[r2SCAN meta-GGA] Zn₂MoO₄(SO₃) in P2₁, monoclinic: rigidity modulus = 26 GPa, Young's modulus E = 67 GPa
[r2SCAN meta-GGA] cubic K₂LiAlF₆ in Fm-3m, cubic: r2SCAN electronic dielectric constant = 2.03